crystal & space group & method & result \\
\hline
AmCm$_3$(PO$_4$)$_4$ & Cm & r2SCAN & sizes of spin moments (with spin-orbit coupling, Am) 5.31 μB; sizes of spin moments (with spin-orbit coupling, Cm) 6.30 μB \\
FrAmF$_6$ & R$\bar{3}$ & r2SCAN & sizes of spin moments (with spin-orbit coupling, Am) 3.61 μB; net spin moment (with spin-orbit coupling) 3.86 μB per formula unit \\
CsIn2WF8 & P-1 & r2SCAN+U & sizes of spin moments (with spin-orbit coupling, W) 0.89 μB \\
TiFeSn & Pnma & r2SCAN & sizes of spin moments (with spin-orbit coupling, Ti) 0.48 μB; sizes of spin moments (with spin-orbit coupling, Fe) 2.61 μB \\
Ce2PuI6 & C2/m & r2SCAN+rVV10 & sizes of spin moments (with spin-orbit coupling, Ce) 1.48 μB; sizes of spin moments (with spin-orbit coupling, Pu) 5.27 μB; net spin moment (with spin-orbit coupling) 9.83 μB per formula unit \\
Li$_5$CeTe$_4$ & Immm & r2SCAN+rVV10 & sizes of spin moments (with spin-orbit coupling, Ce) 1.03 μB \\
MnCuAu6 & C2/m & r2SCAN & sizes of spin moments (with spin-orbit coupling, Mn) 4.31 μB \\
Zr$_2$CoAu & Amm2 & r2SCAN & sizes of spin moments (with spin-orbit coupling, Co) 1.25 μB \\
BaCuFeCmO$_5$ & P4mm & r2SCAN+U & sizes of spin moments (with spin-orbit coupling, Cu) 0.59 μB; sizes of spin moments (with spin-orbit coupling, Fe) 3.69 μB; sizes of spin moments (with spin-orbit coupling, Cm) 6.29 μB \\
La$_2$CoIr$_3$P$_4$ & P$\bar{4}$m2 & r2SCAN & sizes of spin moments (with spin-orbit coupling, Co) 1.35 μB \\
Rb$_3$Sc$_2$PuSe$_6$ & C2/m & r2SCAN+rVV10 & sizes of spin moments (with spin-orbit coupling, Pu) 4.62 μB; net spin moment (with spin-orbit coupling) 4.86 μB per formula unit \\
Bi$_2$CoTiO$_6$ & Pm & r2SCAN+U & sizes of spin moments (with spin-orbit coupling, Co) 2.51 μB \\
K2NaNpCl6 & P21/c & r2SCAN+rVV10 & sizes of spin moments (with spin-orbit coupling, Np) 3.55 μB; net spin moment (with spin-orbit coupling) 3.88 μB per formula unit \\
Ba$_3$ScPu$_2$O$_9$ & P$\bar{3}$m1 & r2SCAN & sizes of spin moments (with spin-orbit coupling, Pu) 2.98 μB; net spin moment (with spin-orbit coupling) 0.00 μB per formula unit \\
CsRa$_2$Ni$_2$F$_9$ & R3m & r2SCAN+U & sizes of spin moments (with spin-orbit coupling, Ni) 1.73 μB \\
Na$_3$Pu$_2$TiS$_6$ & C2/m & r2SCAN & sizes of spin moments (with spin-orbit coupling, Pu) 4.51 μB; sizes of spin moments (with spin-orbit coupling, Ti) 0.89 μB; net spin moment (with spin-orbit coupling) 10.69 μB per formula unit \\